Compound & Symmetry & System & Theory & Remark & Result \\
\hline
α-Ga2O3 & R-3c & Mg_Ga, defects of charge +1 at 1×10²⁰ cm⁻³, 300 K, single-mode relaxation time approximation, no scattering by free electrons or holes & PBEsol (partly with r2SCAN force constants) + T-matrix and Boltzmann transport & the same calculation in r2SCAN missed its lab check on dopants that give free carriers; the defect's scattering is probably a little low & frequency at which the cumulative κL reaches 50% of its total 2.4 THz; phonon mean free path (MFP) at which cumulative κ reaches 50% of the total 59 nm \\
an O vacancy with added H near the interface of amorphous Al2O3 on amorphous SiO2 & - & 1.2 Å into the amorphous Al2O3 from interface 2 & DFT-HSE06 & one site in one model; a lower structure may be missing; the passivant doesn't stay bonded at the defect; includes a wider rearrangement of the stack; an unsure charge correction; not checked against measurements & H binding energy with EF at the valence band edge of a-Al2O3 (free-atom reference, positive = bound) 4.56 eV \\
reaction Si2H6* → 2 SiH3* on Si-terminated tetragonal WSi2(112) precovered with 9.6 CO per nm² & - & in-plane cell area 1.24 nm² & harmonic transition-state theory on RPBE//rev-vdW-DF2 & the layer has a lower arrangement that the search missed; the saddle has no imaginary mode on a rigid slab; the surface itself rearranges; counts from the reactant's rearranged layer; the top may be too high, as its layer is in a higher form than the reactant's; the search may have missed a lower arrangement of the layer; may include a further rebuilding of the surface; the layer is metastable; DFT didn't follow the whole path & base-10 logarithm of the reaction probability per incident gas molecule at 300 °C, if not blocked by the layer -30.0 \\
amorphous In-Zn oxide (In:Zn = 1:1) & - & O atom (bonded to 4 In; 3.56 Å from the defect) at an O vacancy (charge +2; the missing O was bonded to 2 In and 2 Zn; nearest metals Zn at 2.1 Å, In at 2.3 Å, Zn at 2.5 Å, In at 3.0 Å and In at 3.6 Å) & HSE06 on r2SCAN geometries & such values missed their lab check; a learned potential made the glass; includes a lasting rearrangement of the glass & C_Q(¹⁷O) 2.42 MHz \\
substrate-free film of 6 cation layers cut parallel to (10-10) from a wurtzite-type GaN crystal (P63mc) & - & bare 2×1 slab & r2SCAN+rVV10 & this method missed its lab check & cation layer 1–2 spacing change vs. bulk (layer 1 at surface, avg. of both sides) -2.7 %; cation layer 2–3 spacing change vs. bulk (layer 1 at surface, avg. of both sides) -0.5 %; cation layer 3–4 spacing change vs. bulk (layer 1 at surface, avg. of both sides) -0.3 % \\
surface formed when 12.5 Cl atoms per nm² are added to clean Ge(100) with p(2×2) dimer buckling & - & recoil ejection of GeCl2 from the surface, GeCl2 group with 2 Ge–Ge bonds to the solid and its Ge at 1.46 Å below the outermost atom, launched as a whole along the outward normal, 1.28 nm² surface cell, T = 0 K & PBEsol on r2SCAN geometries & the same calculation in r2SCAN missed its lab check on differences between elements' cohesive energies & neutral GeCl2 removal energy at frozen geometry 2.15 eV \\
surface reaction BH2I_ads → BH2_ads + I_ads on single-crystal Mo(111) & - & - & rev-vdW-DF2 & this method missed its lab check; no saddle was found on the path & E_max(proposed path) − E(adsorbed reactant) 0.04 eV \\
gas-phase reaction SnCl2 + (CH3)3CNH2 → Sn((CH3)3CNH)Cl + HCl & - & - & r2SCAN-D4//ωB97X-D3(BJ) & - & reaction enthalpy ΔHr (298 K) 72.2 kJ mol⁻¹ \\
otherwise clean Si(001)-2×1 with a top layer of Ge & - & reaction SnH2* → SnH* + H* (decomposition of an adsorbed fragment; the group's H moves to a surface Ge atom that is bonded to its site) bridging neighbouring atoms of two dimers in one row (Ge and Ge), in-plane supercell area of 2.36 nm² & r2SCAN+rVV10 & this method missed its lab check on barriers; the reference surface relaxed to a lower form & activation energy 0.53 eV; activation energy of the backward reaction 0.87 eV \\
substitutional N on the O site near the Si3N4 surface covered with SiO2 & - & site in the amorphous Si3N4 film, 0.3 Å off interface 2, CN = 2 (Si) & DFT-HSE06 & one site in one model; the glass itself may hold the carrier; this method missed its lab check; includes rebonding & E − EV of amorphous Si3N4 for the vertical +1 → 0 transition 4.31 eV; Franck-Condon relaxation energy in charge state 0 after the vertical transition from +1 3.82 eV; offset ΔQ of the potential energy minima in the configuration coordinate diagram, +1/0 5.2 amu^½ Å \\
amorphous In-Zn mixed oxide with a molar In-to-Zn ratio of 5:1 & - & Zn atom (bonded to 5 O; 3.71 Å from the defect) at an O vacancy holding two H (charge 0; as two H on metals; the missing O was bonded to 3 In; nearest metals In at 2.0 Å, In at 2.1 Å, In at 2.2 Å, In at 3.3 Å and Zn at 3.3 Å) & LAK on r2SCAN geometries & such values missed their lab check; a learned potential made the glass & ⁶⁷Zn NQCC (C_Q) -22.8 MHz \\
Si(110) surface & Fd-3m & 19.2 Å thick slab, stepped cleavage, 7.69 × 10.88 Å surface cell, Si atom 0.44 Å below the topmost atom on one of the two surfaces & DFT-r2SCAN & the clean faces are a reconstruction, which may need heat to form & QTAIM charge (lower of the 2 different values it takes) -0.25 e; QTAIM charge (higher of the 2 different values it takes) -0.23 e; nearest-neighbour Si-Si distance, smaller of 2 distinct values 2.293 Å; shortest Si-Si distance, higher of its 2 distinct values 2.295 Å \\
Mg3CdTe4 & P-43m & In on Mg's site, an ordered alloy & DD-RSH-CAM & this method missed its lab check & most positive stable charge state 1 e; lowest stable charge state -1 e \\
electron ionization of gaseous NbCl5(C2H4) with neutral loss of NbCl5 to leave C2H4⁺ and 2 free electrons & - & - & ωB97M-V//ωB97X-D3(BJ) & not checked against measurements & 0 K thermochemical threshold energy 10.49 eV \\
the first transition state in the aqueous cleavage of the Si-O bond of Si-OH at a bridgehead of the cage Si(OSiH2O)3SiH (a cluster model of SiO2) by water & - & 3 further explicit waters, in pure water, associative path; at this point: Si-O forms & ωB97M-V/SMD//B3LYP-D4 & - & Wiberg bond index of the Si–O bond to the leaving group 0.77; intrinsic atomic orbital partial charge on the central silicon atom 1.88 e; IAO charge q(O) of the leaving atom -0.89 e; WBI of the forming Si–O bond 0.27 \\
non-crystalline In–Ga–Zn oxide with [In]:[Ga]:[Zn] = 2:1:3 & - & O atom (bonded to 2 In and 2 Zn at 1.97 to 2.28 Å), defect-free quenched configuration #6 & HSE06 on r2SCAN geometries & such values missed their lab check; a learned potential made the glass & C_Q(¹⁷O) 2.59 MHz \\